AgHS [Aem2] (biaxially strained by +1.5% in the (100) plane) was studied in rVV10, where its lowest optical phonon at the zone centre (negative if imaginary) equals 45.32 cm⁻¹.
Within HSE06, the yttrium gallium silicide YGa2Si2 [C2/m] (remark: doubtful: it includes the strain energy of another functional's geometry) is found to have an energy of formation of -0.22 eV per atom.
Within LDA, the cesium mercury indium bromide CsHgInBr6 [P312] (remark: doubtful) is found to have a hole mass (harmonic mean over directions) of 2.716 m_e.
Within PBEsol, the Mg-Pd compound Mg2Pd [I4/mcm] is found to have an elastic constant C44 of 27.61 GPa, a Drude plasma energy (mean over directions) of 5.126 eV, a Drude plasma energy (in the basal plane) of 5.609 eV, a Drude plasma energy (along c) of 3.988 eV, a resistivity times mean free path, ρλ (mean over directions) of 15.04 10⁻¹⁶ Ω m² and a resistivity times mean free path, ρλ (in the basal plane) of 12.59 10⁻¹⁶ Ω m².
Within optB86b-vdW, PN2F5 [P1] (at 3 GPa) is found to have a theoretical smallest direct gap of 7.375 eV.
Within PBEsol, chalcopyrite silver aluminum telluride is found to have a theoretical smallest direct gap of 1.095 eV. Experimentally, it has a band gap of 2.27 eV (chalcopyrite, direct).
Ir2Si [Fm-3m] was studied in vdW-DF3-opt1, where its lowest optical phonon at the zone centre (negative if imaginary) equals 157.2 cm⁻¹.
AgAlC4P2N2 [Cmm2] was studied in DD-PBE0, where its theoretical band gap equals 5.88 eV.
Within PET-OMat-S (machine-learned potential), ordered BeS0.5Te0.5 [I-42d] (biaxially strained by +1.2% in the (001) plane) is found to have an energy relative to the unstrained cell of 1.940 meV/atom and a mean in-plane stress, positive in tension of 1.413 GPa.
Within HSE12s, TaMo6 [R-3m] is found to have a theoretical band gap of 0.00 eV.
the thallium gallium aluminum antimonide TlGa3Al2Sb6 [P3m1] was studied in PBEsol, where its shear modulus (Hill average) equals 26.29 GPa, its Young's modulus (Hill average) equals 66.86 GPa, its elastic constant C11 equals 87.26 GPa, its elastic constant C12 equals 32.88 GPa, its elastic constant C13 equals 23.83 GPa and its elastic constant C33 equals 103.7 GPa.
Within BEEF-vdW, the Ba-Mg-Au compound Ba2MgAu [P4/mmm] is found to have an energy of formation of -0.41 eV per atom.
Within r²SCAN+SOC, Li2HfZn3 [P4/mmm] is found to have a density of states within about 0.4 eV of the Fermi level of 0.459 states/eV per atom.
Within MACE-MPA-0 (machine-learned potential), the rubidium scandium oxide RbScO2 [I-42d] is found to have a shear modulus (Hill average) of 15.74 GPa, a Young's modulus (Hill average) of 42.75 GPa, an elastic constant C11 of 92.34 GPa, an elastic constant C12 of 37.07 GPa, an elastic constant C13 of 43.46 GPa and an elastic constant C33 of 47.65 GPa.
Within PET-OMat-S (machine-learned potential), the manganese cadmium nitride Mn3CdN [Pm-3m] (remark: not the ground state) is found to have a bulk modulus of 110 GPa.
SrGe3Si [I4mm] was studied in HSE06, where its volume equals 21.5 Å³ per atom.